Simulation summary

Compound  Space group  System  Functional  Remark  Result
Ge$_{3}$Si$_{3}$N$_{8}$  Pm  +1% (010) biaxial strain  PBEsol  -  V/N 11.6 Å3/atom
β-NaFeO2-type ZnGeN$_{2}$  -  -  PBE+D3(BJ)  doubtful: it includes the strain energy of another functional's geometry  E$_{f}$ -0.24 eV atom⁻¹
Ga$_{2}$Al$_{2}$AsSb$_{3}$  Pm  -  r2SCAN  -  E$_{f}$ -0.30 eV atom⁻¹
GeSi$_{2}$O$_{6}$  C222  under uniaxial strain of -0.5% in the [001] direction  PBE0  -  calculated E$_{g}$ 7.43 eV
LuScAl$_{4}$O$_{8}$  C2/m  -  PET-OMat-S (machine-learned potential)  -  V/N 11.2 Å3/atom
WMoO$_{6}$  Pm  -  PBE0@PBE  -  calculated E$_{g}$ 3.64 eV
A15 Mo3Al  Pm-3n  -  PBEsol  doubtful: it includes the strain energy of another functional's geometry  E$_{f}$ -0.24 eV atom⁻¹
Zr$_{2}$CN  P4/mmm  using the Ti$_{2}$CN cell parameters  PBEsol  without LO-TO splitting  top zone-centre optical mode 736 cm^-1